Calculated properties

According to r2SCAN, NaBa3Si23 in Pm-3n (remark: metallic, and in good metals electrons carry most of the heat) has a Pugh's ratio B/G of 1.61, a vl of 6.82 km s⁻¹, a S-wave velocity VS of 3.97 km s⁻¹, a Debye velocity of 4.41 km s⁻¹, a Debye temperature TD of 482 K and a minimum lattice contribution to the thermal conductivity of 1.1 W/m·K.
According to r2SCAN, YScRu2 in Fm-3m has a 400–700 nm absorption cross section per volume of a sphere in water in the small-particle limit of 17 μm²/μm³ and a 700–1350 nm absorption cross section per volume of a sphere in water in the small-particle limit of 9.0 μm²/μm³.
According to r2SCAN+rVV10, YPSe3S in P-1 has a CBM effective mass of 0.88 m₀.
According to r2SCAN, Ac2PaPuN6 in P2_1/c has a ΔEf of -1.46 eV atom⁻¹.